Simulation summary

- α-cristobalite SiO2(101) with 4.9 single silanols per nm², C atom (in C10H24MoN3; bonded to N and 3 C; one of 2 alike) of the adsorbed product of the step O-H* + Mo(NtBu)2(NMe2)2 → O-Mo(NtBu)2(NMe2)* + HNMe2, coverage 0.61 per nm²: r2SCAN on r2SCAN+rVV10 geometries (remark: the product may have lower forms) Q_Bader of C (ground state) 0.43 e, QTAIM charge of C in the presence of the core hole, including the hole's charge -0.67 e, Bader electron gain ΔN of the adsorbate in response to core ionization (overestimates the transferred charge) 0.10, max–min spread in initial-state C 1s chemical shifts among like atoms 0.16 eV
- Si(100)-(2×1), with one H on each dimer atom, carrying the product of Si-H* + RuCpEt(CO)2 → Si-RuEt(CO)2* + CpH, reaction RuEt(CO)2* + H2 → RuH(CO)2* + C2H6 (with further changes of bonds), 1.18 nm² slab cell, gas phase at 10 Pa: transition-state theory on HSE06-D3(BJ)//r2SCAN+rVV10 (remark: not checked against measurements; a lower path may exist; includes a rearrangement of the surface; other bonds change too) log10 of the net turnover frequency in s⁻¹ at 150 °C, neglecting competing reactions 2.5, log10 of the net turnover frequency in s⁻¹ at 250 °C, neglecting competing reactions 2.5, log10 of the net turnover frequency in s⁻¹ at 350 °C, neglecting competing reactions 2.5, log10 of the net turnover frequency in s⁻¹ at 450 °C, neglecting competing reactions 2.5
- potassium–germanium neutral-atom pair in isolation, lowest-energy electronic solution found, vs. two non-interacting atoms: scalar-relativistic LDA (remark: not checked against measurements) pair potential V(r) at r = 1.8 Å 4.036 eV, pair potential V(r) at r = 2 Å 1.610 eV, pair potential V(r) at r = 2.2 Å 0.100 eV, pair potential V(r) at r = 2.4 Å -0.918 eV, pair potential V(r) at r = 2.6 Å -1.445 eV
- hydrogenated amorphous silicon carbonitride (SiCN:H) with 39% H (modelled as Si36N22C28H54), reaction Si-H + HBr → Si-Br + H2 of one molecule with one Si-H bond, at the bond with the lowest transition state found: rev-vdW-DF2 on r2SCAN+rVV10 geometries (remark: barely checked against measurements; the glass is a bond-switching model; probably about 0.2 eV too low, to judge by coupled cluster on molecules) activation energy relative to the molecule's lowest-energy state next to the bond 0.66 eV